Simulation summary

formula	system	theory	average Born effective charge of In [e]	average Born effective charge of Zr [e]	average Born effective charge of O [e]
vacancy-compensated In-doped Pca2₁ ZrO2, In on 6.25% of cation sites and vacancies on 1.56% of O sites	(001) film, +2% epitaxial strain, one Zr30In2O63 SQS supercell	r2SCAN+rVV10	3.65	5.33	-2.66